First-principles data

CeGaSn2Cl8 (space group P-1, no. 2) was studied in DFT-HSE06, where its calculated bandgap equals 3.84 eV.
Within DFT-HSE06, PdTeI2 (space group P-1, no. 2) is found to have a calculated bandgap of 0.56 eV.
Within DFT-r2SCAN, Nb4BBi2 (space group I4/m, no. 87) is found to have a calculated bandgap of 0.00 eV.
Within DFT-r2SCAN, FeNiSi4 (space group R-3m, no. 166) is found to have a calculated bandgap of 0.00 eV.
Within DFT-r2SCAN, PdPt4B (space group C2/c, no. 15) is found to have a calculated bandgap of 0.00 eV.
Ga2GeO4F2 (space group Pnma, no. 62) was studied in DFT-HSE06, where its calculated bandgap equals 5.08 eV.
Within GW (G0W0@r2SCAN), CdZnTe2 (space group I-42d, no. 122) is found to have a calculated bandgap of 2.08 eV.
Rb2NpPuSe4 (space group P2/m, no. 10) was studied in DFT-HSE06, where its calculated bandgap equals 1.58 eV.
Within r2SCAN+rVV10, C14H8Cl2 (space group P-1, no. 2) is found to have a calculated bandgap of 1.71 eV.
Within DFT-HSE06, K2Co2PaO6 (space group P1, no. 1) is found to have a calculated bandgap of 2.29 eV.
RhPO4 (rhodium(III) phosphate) (space group Imma, no. 74) was studied in GW (G0W0@r2SCAN), where its calculated bandgap equals 3.14 eV.
Within DFT-HSE06, Rb2CdPaSe4 (space group P2/m, no. 10) is found to have a calculated bandgap of 2.12 eV.
Within DFT-HSE06, CaNi3Ge2 (space group P6_3/mmc, no. 194) is found to have a calculated bandgap of 0.00 eV.
Within DFT-HSE06, Li3VS4 (space group P-43m, no. 215) is found to have a calculated bandgap of 2.98 eV.
Bi17W3O33 (space group P1, no. 1) was studied in DFT-HSE06, where its calculated bandgap equals 1.25 eV.
Within DFT-r2SCAN, La3NiAl4 (space group Pmmn, no. 59) is found to have a calculated bandgap of 0.00 eV.
Within DFT-HSE06, PdAgAu (space group I4mm, no. 107) is found to have a calculated bandgap of 0.00 eV.
Within DFT-HSE06, U2TiS5 (space group Pnma, no. 62) is found to have a calculated bandgap of 0.21 eV.
CuFeBr4 (space group C222_1, no. 20) was studied in DFT-HSE06, where its calculated bandgap equals 2.00 eV.
Ca2AgPuO6 (space group C2/m, no. 12) was studied in r2SCAN+U, where its calculated bandgap equals 0.71 eV.
Within DFT-r2SCAN, ZrTiSnC (space group P6_3mc, no. 186) is found to have a calculated bandgap of 0.00 eV.
Gd2FeC2 (space group C2/m, no. 12) was studied in DFT-HSE06, where its calculated bandgap equals 0.00 eV.
Within DFT-HSE06, C14H18N2O (space group P-1, no. 2) is found to have a calculated bandgap of 3.70 eV.
Within DFT-HSE06, Rb3CeF8 (space group I4/mmm, no. 139) is found to have a calculated bandgap of 0.31 eV.
Within DFT-HSE06, NiCu2Au4 (space group I4/mmm, no. 139) is found to have a calculated bandgap of 0.00 eV.
Cs3Rb2KI6 (space group C2/m, no. 12) was studied in r2SCAN+rVV10, where its calculated bandgap equals 4.41 eV.
Within r2SCAN+rVV10, Ba8Bi3SbBr4 (space group R-3m, no. 166) is found to have a calculated bandgap of 1.00 eV.
Within DFT-HSE06, BaSnOS (space group Pbcm, no. 57) is found to have a calculated bandgap of 3.40 eV.
CsCd(NO2)3 (caesium cadmium nitrite) (space group R3, no. 146) was studied in DFT-HSE06, where its calculated bandgap equals 4.26 eV.
Within DFT-HSE06, C10H16ClN2S4Sb (space group P-1, no. 2) is found to have a calculated bandgap of 3.58 eV.
Within DFT-HSE06, SrMn(SeO3)2 (space group P2_1/c, no. 14) is found to have a calculated bandgap of 4.89 eV.
Ba2Mg3Ga (space group R-3m) was studied in DFT-r2SCAN, where its calculated bandgap equals 0.00 eV.